With DFT-r2SCAN, we obtain for substitutional Al on the In site at the In-core 30° Shockley partial in InP in F-43m, #216 (Burgers vector 1/6⟨112⟩, line along ⟨110⟩, glide plane (111), core structure: glide set, with its core atoms paired along the line, one defect per 16.7 Å of line) a shortest interatomic distance from Al in the bulk crystal (charge state 0) of 2.40 angstrom, a Löwdin partial charge of Al in the bulk for the 0 charge state of 0.41 e and a defect-induced volume change upon relaxation in the bulk, charge 0 of -12.1 Å³.